{"compound": "one adsorbed Al atom on the bare (100) surface of ZrN", "method": "transition-state theory on rev-vdW-DF2 with r2SCAN+rVV10's prefactor", "remark": "the same calculation in r2SCAN+rVV10 missed its lab check on barriers; the program warned about an electronic state", "rate constant k_hop(25 °C) per path, easiest direction [s⁻¹]": 1.8e-05, "rate constant k_hop(100 °C) per path, easiest direction [s⁻¹]": 0.062, "rate constant k_hop(250 °C) per path, easiest direction [s⁻¹]": 660, "rate constant k_hop(400 °C) per path, easiest direction [s⁻¹]": 110000}